Simulation summary

Within r2SCAN+rVV10, ZnSnClF3 (space group R3m) is found to have a magnetic moment of 0.00 μB per atom.